HSE06-D3(BJ)//r²SCAN+rVV10 predicts that the reaction Ru(tmm)(CO)3 → Ru(tmm)(CO)2* + CO (Ru(tmm)(CO)3 = tricarbonyl(trimethylenemethane)ruthenium) at a full inhibitor layer of butylphosphonic acid (bound by BuPO3H2 + OH* → PC4H10O3* + H2O; 3.4 per nm²) on OH-terminated amorphous SiO2 (4.1 OH nm⁻²) (simulation cell cross-section 1.45 nm²) (remark: not checked against measurements; from a constrained structure, not a true saddle; one patch of a glass that a learned potential made; the slab has a lower form) has an energy of the transition state with respect to the separated reactants of 3.13 eV, a surface reaction barrier starting from the adsorbed state of 3.88 eV and a shift of the transition-state energy by the inhibitor, inhibited less uninhibited surface, each at its best site of 2.19 eV.
optB88-vdW//r²SCAN+rVV10 gives the reaction [C4H11O3P]* + Ru(tmm)(CO)3 → [C4H11O3P]Ru(tmm)(CO)2* + CO (Ru(tmm)(CO)3 = tricarbonyl(trimethylenemethane)ruthenium) at a full inhibitor layer of butylphosphonic acid (bound by BuPO3H2 → PC4H10O3* + ½ H2; 5.4 per nm²), less one molecule per cell, on bare (110) face of tungsten (simulation cell cross-section 1.48 nm²) (remark: not checked against measurements; a structure isn't fully relaxed; from a constrained structure, not a true saddle; the reference layer relaxed to a lower form) an energy of the transition state with respect to the separated reactants of 3.45 eV and a surface reaction barrier starting from the adsorbed state of 4.04 eV.
optB88-vdW//r²SCAN+rVV10 gives the reaction HfCp(OMe)3 → C8H13HfO3* + H* (by C-H scission; HfCp(OMe)3 = (cyclopentadienyl)trimethoxohafnium) at a full inhibitor layer of butanethiol (bound by BuSH → C4H9S* + ½ H2; 5.7 per nm²) on bare (0001) face of ruthenium (simulation cell cross-section 1.57 nm²) (remark: not checked against measurements; from a constrained structure, not a true saddle; the inhibitors move aside, over an unknown barrier) an energy of the transition state with respect to the separated reactants of 3.57 eV, a surface reaction barrier starting from the adsorbed state of 4.28 eV and a shift of the transition-state energy by the inhibitor, inhibited less uninhibited surface, each at its best site of 5.38 eV.
rev-vdW-DF2//r²SCAN+rVV10 predicts that the reaction Hf(OiPr)4 → Hf(OiPr)3* + OiPr* (Hf(OiPr)4 = tetraisopropoxohafnium) at a full inhibitor layer of butanethiol (bound by BuSH → C4H9S* + ½ H2; 6.1 per nm²) on bare Cu(111) (1.48 nm² cell) (remark: not checked against measurements; a structure isn't fully relaxed; a surface atom is drawn up, over an unknown barrier; from a constrained structure, not a true saddle; its electronic state is in doubt) has an energy of the transition state with respect to the separated reactants of 3.59 eV, a surface reaction barrier starting from the adsorbed state of 4.24 eV and a shift of the transition-state energy by the inhibitor, inhibited less uninhibited surface, each at its best site of 4.39 eV.
r²SCAN+rVV10 gives the reaction Mo(cht)(CO)3 → C10H7MoO3* + H* (by C-H scission, on the surface's metal atoms; Mo(cht)(CO)3 = tricarbonyl(cycloheptatriene)molybdenum) at a full inhibitor layer of butanal (bound by butanal → C4H7O* + ½ H2; 5.6 per nm²) on bare TiN(100) (1.78 nm² cell) (remark: not checked against measurements; a higher saddle may lie on the way) an energy of the transition state with respect to the separated reactants of 3.44 eV and a shift of the transition-state energy by the inhibitor, inhibited less uninhibited surface, each at its best site of 4.16 eV.
rev-vdW-DF2//r²SCAN+rVV10 gives the reaction O-H* + MoCl5 → O-MoCl4* + HCl at a full inhibitor layer of (dimethylamino)trimethylsilane (bound by SiMe3(NMe2) + H* → SiC3H9* + C2H7N; 2.0 per nm²) on (0001) surface of β-Si3N4 with 6.0 OH and 6.0 NH groups per square nanometre (simulation cell cross-section 1.50 nm²) (remark: not checked against measurements; from a constrained structure, not a true saddle; the slab has a lower form) an energy of the transition state with respect to the separated reactants of 1.67 eV, a surface reaction barrier starting from the adsorbed state of 2.04 eV and a shift of the transition-state energy by the inhibitor, inhibited less uninhibited surface, each at its best site of 1.46 eV.
r²SCAN+rVV10 gives the reaction Ru(tmm)(CO)3 → Ru(tmm)(CO)2* + CO (Ru(tmm)(CO)3 = tricarbonyl(trimethylenemethane)ruthenium) at a full inhibitor layer of bis(dimethylamino)dimethylsilane (bound by SiMe2(NMe2)2 + H* → SiC4H12N* + C2H7N; 3.1 per nm²) on OH-terminated amorphous Ta2O5 (4.7 OH nm⁻²) (simulation cell cross-section 1.27 nm²) (remark: not checked against measurements; from a constrained structure, not a true saddle; one patch of a glass that a learned potential made; the slab has a lower form) an energy of the transition state with respect to the separated reactants of 3.85 eV, a surface reaction barrier starting from the adsorbed state of 4.29 eV and a shift of the transition-state energy by the inhibitor, inhibited less uninhibited surface, each at its best site of 3.16 eV.
HSE06-D3(BJ)//r²SCAN+rVV10 gives the reaction Hf(NMe2)4 → HfC8H24N4(H)* (in which the surface's O-H bond parts, with what it took from the surface in brackets; Hf(NMe2)4 = tetrakis(dimethylamido)hafnium) at a full inhibitor layer of methanesulfonic acid (bound by MeSO3H + OH* → CH3SO3* + H2O; 4.2 per nm²) on OH-terminated amorphous HfO2 (6.7 OH nm⁻²) (simulation cell cross-section 1.19 nm²) (remark: not checked against measurements; one patch of a glass that a learned potential made; other bonds change too) an energy of the transition state with respect to the separated reactants of 0.77 eV, a surface reaction barrier starting from the adsorbed state of 1.71 eV and a shift of the transition-state energy by the inhibitor, inhibited less uninhibited surface, each at its best site of 3.24 eV.
rev-vdW-DF2//r²SCAN+rVV10 predicts that the reaction [C6H5N]H* + Ru(EtCp)2 → [C6H5N]Ru(EtCp)* + EtCpH (Ru(EtCp)2 = bis(ethylcyclopentadienyl)ruthenium) at a full inhibitor layer of aniline (bound by aniline + OH* → C6H6N* + H2O; 4.5 per nm²), less one molecule per cell, on OH-terminated amorphous Al2O3 (7.2 OH nm⁻²) (simulation cell cross-section 1.11 nm²) (remark: not checked against measurements; a higher saddle may lie on the way; one patch of a glass that a learned potential made; the slab has a lower form) has an energy of the transition state with respect to the separated reactants of 3.27 eV.
rev-vdW-DF2//r²SCAN+rVV10 gives the reaction Ru(tmm)(CO)3 → C7H5O3Ru* + H* (by C-H scission; Ru(tmm)(CO)3 = tricarbonyl(trimethylenemethane)ruthenium) at a full inhibitor layer of acetic acid (bound by AcOH → C2H3O* + O* + ½ H2; 3.9 per nm²), less one molecule per cell, on bare (110) face of molybdenum (simulation cell cross-section 1.54 nm²) (remark: not checked against measurements) an energy of the transition state with respect to the separated reactants of 0.61 eV, a surface reaction barrier starting from the adsorbed state of 1.00 eV and a shift of the transition-state energy by the inhibitor, inhibited less uninhibited surface, each at its best site of 5.21 eV.
ωB97M-V//r²SCAN+rVV10 gives the reaction [C4H8O]H* + Hf(NMe2)4 → [C4H8O]Hf(NMe2)3* + HNMe2 (Hf(NMe2)4 = tetrakis(dimethylamido)hafnium) at a full inhibitor layer of butanal (bound by butanal + H* → C4H9O*; 3.0 per nm²) on hydroxylated m-ZrO2(-111) with 4.5 × 10¹⁴ bridging OH/cm² (simulation cell cross-section 1.33 nm²) (remark: not checked against measurements; the top may be a constrained point on the way into the layer) an energy of the transition state with respect to the separated reactants of -0.24 eV.